DFT results

## aqueous-phase [Ru(C$_5$H$_7$O$_2$)(OH)(H$_2$O)$_3$]+, octahedral, doublet, ligand bound by 2 carbonyl O; ligand, in any protonation state: acetylacetonate
B3LYP-D4/C-PCM with no outer waters results
shortest bond length from Ru to the ligand's carbonyl O: 2.011 Å
longest bond length from Ru to the ligand's carbonyl O: 2.030 Å
Ru–O(hydroxide) bond distance: 1.951 Å
shortest Ru–OH2 bond length: 2.074 Å
maximum Ru–O(water) bond length: 2.140 Å